DFT results

* RbGeSbBr6(11-20) surface (#149), 7.2-Å-thick slab: HLE16 electron affinity 4.88 eV
* Hf3S2Se3Te (Cm), sheet, 1 layer: r2SCAN+SOC electron affinity 4.83 eV